Computed values

a free-standing (100) film of 6 cation layers cut from polar orthorhombic (Pca21) ZrO2, polar axis c, at +3% biaxial strain, bare / one-shot HSE06 on r2SCAN+rVV10 orbitals and geometries (remark: not checked against measurements; it may have no barrier to the lower form; only metastable; the k-mesh can miss a band edge) / E$_{EA}$ from the bulk CB edge on the high-vacuum-level side of the film: 2.91 eV / EA (bulk band edge, lower-vacuum-level surface): 2.76 eV
a free-standing (110) film of 8 cation layers cut from tetragonal (P42/nmc) HfO2, indexed on a 3.6 × 3.6 × 5.2 Å cell, with 2 H2O taken up on each face per 26 Å² cell / r2SCAN+rVV10 (remark: not checked against measurements; it may have no barrier to the lower form; sensitive to the arrangement of H; only metastable; the k-mesh can miss a band edge) / electron affinity (EA) based on the bulk conduction band edge, averaged over the top and bottom surfaces: 0.79 eV
unsupported 6-cation-layer Hf$_{0.5}$Zr$_{0.5}$O$_2$ (100) slab cleaved from the antipolar Pbca phase, 2 O replaced (2 F for each) per 27 Å² surface cell per side, layer-by-layer Hf/Zr ordering, indices of the 10.0 × 5.2 × 5.1 Å bulk cell / r2SCAN+rVV10 (remark: not checked against measurements; the k-mesh can miss a band edge) / electron affinity (EA) based on the bulk conduction band edge, averaged over the top and bottom surfaces: 3.50 eV
a free-standing (111) film of 4 cation layers cut from brookite (Pbca) TiO2, indexed on a 9.2 × 5.4 × 5.1 Å cell, bare / one-shot HSE06 on r2SCAN+rVV10 orbitals and geometries (remark: not checked against measurements; one-shot gaps come out too wide in this compound; the k-mesh can miss a band edge) / mean electron affinity of the two faces: 3.89 eV / computed electronic band gap (counting any surface states): 4.42 eV